Calculations on BeGa2S4 in No. 121 with DD-RSH-CAM with spin-orbit coupling yield a calculated excess of the least direct gap over the band gap by DD-RSH-CAM of 0.00 eV.